Calculated properties

formula & space group & case & functional & remark & result \\
\hline
AlInGa6As8 & Pm & - & PBE & - & mean nearest-neighbour (NN) distance of indium for a coordination number of 4 2.619 Å; mean nearest-neighbour (NN) distance of aluminum for a coordination number of 4 2.477 Å \\
Ga1 Ge1 Pt6 Si1 & No. 174 & - & PBEsol & doubtful: the cell and its end members may not have kept one structure & mixing energy relative to Pt₆GeSi₂ and Pt₆GeGa₂ in the P6̄ structure -15.89 meV per atom \\
Mo1 Nb2 Se8 W1 & No. 25 & - & r2SCAN+D3(BJ) & - & lattice constant a 3.384 Å; lattice constant b 12.85 Å; lattice constant c 5.858 Å \\
Ir1 Na4 O4 & No. 87 & (001)-oriented surface, 4.7 Å thick & PBEsol & - & average distance from each atom to its closest neighbor 2.073 Å; film thickness (nucleus to nucleus) 2.305 Å; shortest interatomic distance 1.920 Å \\
Fe2 H2 Ti1 Zr1 & No. 38 & (010)-oriented surface, 6.0 Å thick & r2SCAN & doubtful: it includes the strain energy of another functional's geometry & surface formation energy 1.43 J/m2 \\
Al4 As3 Ga4 Sb5 & No. 1 & tin at the gallium position (site 1 of 4), 1 of 8 replaced & revPBE+D3 & doubtful: it includes the strain energy of another functional's geometry & substitution energy 0.78 eV \\
Si2 V1 & - & (001)-oriented slab, thickness ≈ 10 Å, Hf substituted for the outermost V & LDA & - & calculated Eg 0.00 eV \\
As1 Be1 Li1 & No. 129 & (001)-oriented surface, 6.1 Å thick & LDA & - & average distance from each atom to its closest neighbor 2.433 Å; film thickness (nucleus to nucleus) 3.930 Å; shortest interatomic distance 2.317 Å \\
L11 PtAg & No. 166 & - & PBEsol & - & lattice constant a 2.776 Å; lattice constant c 14.03 Å; crystal density 16.12 g/cm^3; average distance from each atom to its closest neighbor 2.776 Å; shortest interatomic distance 2.776 Å \\
Ge1 Sc2 Se1 Te3 & No. 44 & (100)-oriented surface, 8.7 Å thick & PBE & - & surface formation energy 0.19 J/m2 \\
Ge4 Si1 & No. 12 & neutral germanium vacancy (site 1 of 4), 30-atom supercell & PBEsol & doubtful & total spin moment per cell 0.284 μB; maximum local spin moment 0.022 μB \\
Ge2 Ni1 Pt1 & No. 31 & - & RPBE & - & D(E) averaged from about 0.2 eV below to about 0.2 eV above EF 0.328 states/eV per atom \\
β-Co & - & (311)-oriented surface, 10.4 Å thick & LDA & - & magnetic moment 1.68 μB per atom \\
cubic AlN & No. 216 & (110)-oriented surface, 9.3 Å thick & r2SCAN & - & average distance from each atom to its closest neighbor 1.840 Å; film thickness (nucleus to nucleus) 7.682 Å; shortest interatomic distance 1.779 Å \\
Mg3ZnO4 & Pm-3m & N substituting for O (next to 4 Mg and 2 Zn), 6.25% N & PBE & doubtful & total spin moment per cell 0.313 μB; maximum local spin moment 0.085 μB \\
orthorhombic NaBF₄ & - & - & HSE06@PBE & - & calculated largest spacing between adjacent energy levels near the Fermi level 10.32 eV; calculated electronic gap between occupied and empty levels 10.32 eV \\
CSi3 & P3m1 & (11-20) surface, 8.4 Å film & PBEsol & doubtful: the gap is so narrow that the bands may be crossed or inverted & calculated smallest direct gap 0.297 eV \\
zinc-blende GaBi & - & cadmium at the gallium position, 1 of 16 replaced & PBEsol & - & lattice constant a 6.341 Å; average bond length at the dopant site (4 nearest neighbors) 2.825 Å; lattice volume change on a per-atom basis 0.372 % \\
TaWS4 & P-3m1 & Br substituting for S (site 4 of 4), 1 in 24 & rev-vdW-DF2 & - & D(E) averaged from about 0.4 eV below to about 0.4 eV above EF 0.313 states/eV per atom \\
LiFeN & P63mc & - & HSE06 & - & calculated Eg 0.93 eV \\
N3 Sc2 V1 & No. 164 & (101̄0)-oriented surface, 5.3 Å thick & PBE & - & surface formation energy 2.23 J/m2 \\
Mo1 S3 Ta1 Te1 & No. 156 & vanadium at the tantalum position, 1 of 4 replaced & PET-OMat-S (machine-learned potential) & doubtful: it includes the strain energy of another functional's geometry & substitution energy 0.70 eV \\
Cd1 Mg2 Te4 Zn1 & No. 156 & neutral cadmium vacancy, 32 atoms per supercell, pure elements as reference & PBE & - & energy of formation 2.64 eV \\
Co2 Hf1 Si2 & No. 139 & neutral cobalt vacancy, -1.5% biaxial strain in the (001) plane of the ordered structure, 25-atom supercell & PBE & - & D(E) averaged from about 0.4 eV below to about 0.4 eV above EF 0.561 states/eV per atom \\